Computed values

At the rev-vdW-DF2 level, the reaction CCCCC* → CCC* + C2* on Mo(321) (remark: this method missed its lab check) shows an Ea from the adsorbed reactant of 0.57 eV.

According to transition-state theory on r2SCAN+rVV10, tetraisopropoxohafnium adsorbed on a full inhibitor layer of acetic acid (bound by AcOH + NH2* → C2H3O2* + NH3; 4.3 per nm²) on amorphous Si3N4 with 4.3 NH2 and 4.3 NH per nm² (1.16 nm² cell, gas at 10 Pa) (remark: not checked against measurements; crowded by its periodic images; one patch of a glass that a learned potential made; the slab has a lower form; with estimated vibrations) has a common logarithm of the fraction of sites occupied by the intact molecule at equilibrium at 250 °C, disregarding reactions of -9.0.

According to transition-state theory on HSE06-D3(BJ)//r2SCAN+rVV10, the reaction O-SiMe3* + H2O → O-H* + SiMe3(OH) (inhibitor's displacement; following O-H* + SiMe3(NMe2) → O-SiMe3* + HNMe2; the grafted Si is bonded to one O of the surface) on hydroxylated α-cristobalite SiO2(101) with 4.9 single silanols per nm² (1.63 nm² cell) (remark: not checked against measurements) has a log rate (base 10, s⁻¹ per free site) with the gas at 1 Torr as the initial state, at 100 °C of -14.8, a log rate (base 10, s⁻¹ per free site) with the gas at 1 Torr as the initial state, at 200 °C of -11.4, a log rate (base 10, s⁻¹ per free site) with the gas at 1 Torr as the initial state, at 300 °C of -9.2, a log rate (base 10, s⁻¹ per free site) with the gas at 1 Torr as the initial state, at 400 °C of -7.6, a log10 of the surface reaction rate constant in s⁻¹, starting from the adsorbed state, at 100 °C of -12.2 and a log10 of the surface reaction rate constant in s⁻¹, starting from the adsorbed state, at 200 °C of -7.1.

At the r2SCAN+rVV10 level, a full inhibitor layer of butanal (bound by butanal → C4H8O*) on a-Al2O3 slab with 7.2 surface OH per nm² (1.11 nm² cell, 4.5 molecules per nm²) (remark: one patch of a glass that a learned potential made; the slab has a lower form; this layer may not form) shows a maximum gap diameter in the layer after loss of its most weakly bound molecule of 3.3 Å.

At the PBEsol level, hexagonal tantalum mononitride in #187 (WC-type structure, under a constant hydrostatic tension of 2 GPa, in shear on (0001) along [1-100], other stresses relaxed, stress and strain counted from the hydrostatic state) (remark: not checked against measurements) shows a theoretical shear strength at the first true-stress peak of 27.9 GPa and an engineering shear strain γm corresponding to the stress maximum of 15.2 %.

At the r2SCAN with HSE06 band edges level, oxygen-site boron (BO) in trigonal LN (in the growth that favours it most, with chemical potentials relative to the elements of -1.21 eV for B and -3.56 eV for O) (remark: a lower state may be missing; not checked against measurements) shows a formation energy at the VBM for charge state +1 of 0.59 eV and a formation energy at the VBM for charge state 0 of 5.04 eV.

According to RPBE ΔSCF on r2SCAN+rVV10 geometries, a C atom (in CH3; bonded to 3 H, and to Ru of the surface; one of 2 alike) of reacted GaMe3 (split into CH3Ga (on Ru) and 2 × CH3 (on Ru)) on Ru(0001)-(2×2) with 0.25 ML of O in hcp sites (coverage 0.99 per nm²) (remark: its lab check passed, but had no case like this; other products may be lower) has a C 1s core-electron binding energy (CEBE) from EF on a scale anchored to one measured line of 282.55 eV.

According to HSE06 ΔSCF on r2SCAN geometries, an O atom (of a hydroxyl; neighbours In at 2.24 Å (which has 6 O), In at 2.25 Å (6 O), In at 2.25 Å (5 O); H at 0.977 Å; 0.98 Å from the defect) at interstitial H (charge +1; as a hydroxyl; nearest metals In at 2.8 Å, In at 2.8 Å, Ga at 2.8 Å, In at 2.9 Å and Ga at 2.9 Å) in low-density amorphous InGaZnO4 (4.75 g/cm³) (remark: a learned potential made the glass; without the cell's charged background, about 0.2 eV higher per unit of positive charge) has a ΔBE(O 1s) relative to the O mean in the defect-free film of 1.79 eV.

According to r2SCAN + a Boltzmann size-effect model, hexagonal MgAu2Ga in #194 ((10-10) top surface, current along [-12-10], single crystal with fully diffuse surfaces) (remark: not checked against measurements; its bulk resistivity comes from a calculation that missed its lab check) has a resistivity of a 5 nm wide square wire at 295 K of 27.8 μΩ-cm, a resistivity of a 10 nm wide square wire at 295 K of 17.0 μΩ-cm and a resistivity of a 20 nm wide square wire at 295 K of 11.6 μΩ-cm.

At the PBEsol on rescaled r2SCAN geometries level, a free-standing [100] nanowire (d = 0.65 nm) of tetragonal titanium trialuminide in #139 (D022 structure, 8 atoms per repeat, as Al6Ti2, 300 K, current along the wire) (remark: not checked against measurements) shows a ballistic electrical conductance for a chemical potential shift of -0.2 eV of 2.84 G₀, a ballistic electrical conductance for a chemical potential shift of -0.1 eV of 2.79 G₀, a ballistic electrical conductance for a chemical potential shift of +0.1 eV of 2.49 G₀ and a ballistic electrical conductance for a chemical potential shift of +0.2 eV of 2.71 G₀.

At the transition-state theory on rev-vdW-DF2//r2SCAN+rVV10 level, the reaction N-H* + MoCl5 → N-MoCl4* + HCl on AlN(0001) with every outermost Al atom capped, 75% by NH2 and 25% by NH3 (1.00 nm² cell, gas at 10 Pa) (remark: this method missed its lab check on sticking probabilities; a lower path may exist; a proton moves first, over the path's highest saddle; includes a surface proton's move; other bonds change too; the polar slab has an unscreened field) shows a log10 of the net rate per site in s⁻¹ at 150 °C, ignoring competing reactions of -0.3, a log10 of the net rate per site in s⁻¹ at 250 °C, ignoring competing reactions of -0.5, a log10 of the net rate per site in s⁻¹ at 350 °C, ignoring competing reactions of -0.6 and a log10 of the net rate per site in s⁻¹ at 450 °C, ignoring competing reactions of -0.6.

According to r2SCAN+rVV10, the etch step (*Si)GeHCl2 + HCl(g) → *SiH + GeHCl3(g) (HCl breaking the last Ge-Si back bond) on hydrogen-terminated silicon (111) with one Si-H bond per top-layer atom (1.15 nm² cell) has a Si–H distance of the newly created bond at the product geometry of 1.50 Å.

At the PBEsol on rescaled r2SCAN geometries level, one additional F atom incorporated in an amorphous Ti35Si22N43 matrix (mean over cells, most stable site half filled in equilibrium with ideal F2 gas) (remark: not checked against measurements; the glass itself settled at a site, which makes this unsure; a learned potential made the glass) shows a log₁₀(p/bar) of the gas at 25 °C of -130.3, a log₁₀(p/bar) of the gas at 100 °C of -102.4 and a log₁₀(p/bar) of the gas at 400 °C of -53.2.

According to ωB97M(2) with measured sublimation enthalpies, the reaction Rh(C2H4)2(acac)(g) + 14 HCOOH(g) → Rh(s) + 23 CO(g) + 29/2 H2(g) + 7 H2O(g) (acac: acetylacetonate) (remark: the same calculation in ωB97M-V missed its lab check) has a ΔH_298K for the reaction of 14.25 eV.

At the PBE0-D3(BJ) level, gaseous [AlHCl2]2 shows a r(Al-H) between the central atom and the ligand of 1.559 Å, a r_min(Al–Cl), centre to ligand of 2.090 Å, a longest Al-Cl bond length, centre to ligand of 2.283 Å, an IAO atomic charge at the Al centre of 0.85 e, a central-atom Al charge from Bader charge analysis of 2.35 e and a through-space distance between the two central atoms of 3.200 Å.

At the scalar-relativistic r2SCAN level, an isolated pair of neutral Mo and Pd atoms (lowest electronic state found, positive if the Pd end is positive) shows a dipole moment function μ(R) at R = 1.3 Å of -0.40 D, a dipole moment function μ(R) at R = 1.4 Å of -0.53 D, a dipole moment function μ(R) at R = 1.5 Å of -0.64 D, a dipole moment function μ(R) at R = 1.6 Å of -1.42 D, a dipole moment function μ(R) at R = 1.8 Å of -1.08 D and a dipole moment function μ(R) at R = 2 Å of -0.90 D.

At the scalar-relativistic CCSD(T) level, a neutral Be atom interacting with a neutral Re atom in vacuum (lowest electronic state found, relative to the separate atoms) (remark: not checked against measurements) shows a pair interaction energy at an interatomic distance of 0.15 Å of 8809.8 eV, a pair interaction energy at an interatomic distance of 0.2 Å of 4851.5 eV, a pair interaction energy at an interatomic distance of 0.25 Å of 2948.7 eV, a pair interaction energy at an interatomic distance of 0.3 Å of 1927.1 eV, a pair interaction energy at an interatomic distance of 0.35 Å of 1314.3 eV and a pair interaction energy at an interatomic distance of 0.4 Å of 918.9 eV.

According to RPBE//rev-vdW-DF2, the reaction CO2* → CO* + O* on Ir(111) (remark: not checked against measurements) has a reaction energy E_rxn, non-interacting separate adsorbates of -0.36 eV.

At the ωB97M-V/SMD//B3LYP-D4 with 12 explicit outer waters plus a DLPNO-CCSD(T) correction found without them level, the ligand substitution [In(H2O)6]³⁺ + C2H3O3⁻ → [In(C2H3O3)(H2O)4]²⁺ + 2 H2O in water (ligand, in any protonation state: glycolate) (remark: the same calculation in ωB97M-V/SMD missed its lab check; the method's mean absolute error on like measurements is 2.3 log units) shows a log10 of the association constant at 25 °C of 6.0.

At the PBEsol on r2SCAN+rVV10 geometries level, an MFM capacitor at 0 V (ferroelectric: tetragonal P4mm PbTiO3 (001), both electrodes: Pt (001)) (17 cation planes thick, ending in TiO2, fcc Pt strained to fit the film, abrupt single-domain model, with Nb in place of all the outermost cations at its top interface) (remark: not checked against measurements) shows an energy difference between polarization states (up minus down) of -0.53 J m-2.

At the DD-r2SCAN level, a boron–silicon defect pair (BC–SiC) in cubic diamond (carbon) (in its lowest form at each charge) shows a relaxation volume of the defect with charge 0 of 10.3 Å^3, a slope of the defect formation energy versus biaxial strain in the (001) plane (tensile positive) for charge state 0 of -539 meV/%, a strain sensitivity of the defect formation energy under [110] uniaxial tensile stress, signed minimum over orientations (q = 0) of -305 meV/% and a highest slope of formation energy vs. tensile strain among defect orientations, uniaxial stress along [110], charge 0 of -229 meV/%.

According to optB88-vdW//rev-vdW-DF2, RuHCl(CO)3 adsorbed on Al-terminated RuAl(100) (remark: the same calculation in rev-vdW-DF2 missed its lab check; some starts fell apart, so it may be short-lived) has a formation energy referenced to solid Ru and gas-phase CH4, H2O, HCl and H2 of 2.16 eV.

According to one-shot HSE06 on r2SCAN+rVV10 orbitals and geometries, a freestanding (011)-oriented ZrO2 thin film 8 cation layers thick, cut from the ferroelectric orthorhombic Pca2_1 phase (polar axis c, with 2 × (O replaced by 2 F) on each face per 38 Å² cell) (remark: not checked against measurements) has a parent bulk phase energy with the monoclinic (P21/c) bulk set to zero of 62.4 meV per cation.

At the rev-vdW-DF2//r2SCAN+rVV10 level, a full inhibitor layer of trimethylamine (bound by NMe3 → C3H8N* + ½ H2) on bare TiN(100) (1.78 nm² cell, 2.8 molecules per nm²) (remark: r2SCAN+rVV10 missed its lab check on layers' densities and losses; its electronic state is in doubt; this layer may not form) shows a mean reaction energy, ΔE_rxn, per molecule of -0.26 eV and a reaction energy for returning the most weakly bound molecule to the layer of -0.17 eV.

According to HSE06 on r2SCAN geometries, an O atom (bonded to 2 In, 1 Ga and 1 Zn; 3.20 Å from the defect) at interstitial H (charge +1; as a hydroxyl; nearest metals Ga at 2.4 Å, Zn at 2.5 Å, Ga at 3.1 Å, In at 3.2 Å and Zn at 3.7 Å) in amorphous 3:2:1 indium-gallium-zinc oxide (remark: such values missed their lab check; a learned potential made the glass) has a ¹⁷O quadrupolar coupling constant C_Q of 4.25 MHz.

According to ωB97M-V//ωB97X-D3(BJ), the gas-phase reaction NbS2⁻ → NbS⁻ + S (remark: not checked against measurements; a ground state's spin is unsure; spin-contaminated) has a dissociation energy at 0 K of 5.83 eV.

At the transition-state theory on CCSD(T)//PBE0-D3(BJ) with Lindemann falloff level, the gas-phase reaction Pt(MeCp)(CH3)3 → Pt(CH3)2 + cyclo[C(CH3)CH(CH3)CHCHCH] (remark: the same calculation in ωB97M-V missed its lab check on main-group rates) shows a log10 of the rate constant in s⁻¹ at 300 °C in 100 Pa of N2 of -4.4.

According to PBEsol on r2SCAN geometries, cobalt diffusing by the vacancy mechanism in tetragonal Nb4N3 in #139 (on Nb's site, paired with a vacancy of Nb) (remark: the same calculation in r2SCAN missed its lab check; a lower path may be missing) has a Q at fixed vacancy concentration of 2.79 eV.

At the harmonic transition-state theory on RPBE//rev-vdW-DF2 level, the elementary step Mo(NH2)F2* → Mo(HF)(NH)F* on β-Mo2N(001) with Mo/N termination shows a log10 of the forward rate constant in s⁻¹ at 200 °C of -0.5, a log10 of the forward rate constant in s⁻¹ at 300 °C of 1.9, a log10 of the forward rate constant in s⁻¹ at 400 °C of 3.7 and a log10 of the reverse rate constant in s⁻¹ at 300 °C of 11.1.

At the scalar-relativistic r2SCAN level, a neutral O atom interacting with a neutral P atom in vacuum (lowest electronic state found, positive if the P end is positive) shows a dipole moment function μ(R) at R = 0.1 Å of 3.99 D, a dipole moment function μ(R) at R = 0.125 Å of 3.74 D, a dipole moment function μ(R) at R = 0.15 Å of -2.64 D, a dipole moment function μ(R) at R = 0.2 Å of -3.12 D, a dipole moment function μ(R) at R = 0.25 Å of -3.56 D and a dipole moment function μ(R) at R = 0.3 Å of -3.94 D.

According to HSE06 on r2SCAN+rVV10 geometries, B-substituted AlN in the rocksalt structure (B cation-site fraction 16.7%) (stress-free, one quasi-random Al40B8N48 cell) (remark: the same calculation in r2SCAN+rVV10 missed its lab check) has a ΔE vs. wurtzite (B4) of 428.2 meV per formula unit.

At the r2SCAN+rVV10 level, WF6 on 4H-SiC(0001) terminated by one H atom per surface Si atom (coverage 1.02 per nm², intact) shows a surface deformation energy of 0.00 eV, an adsorbate distortion energy of 0.00 eV, an interaction energy (E_int) of the distorted fragments, adsorbate and surface of -0.22 eV and a nonlocal dispersion contribution to the adsorption energy of -0.18 eV.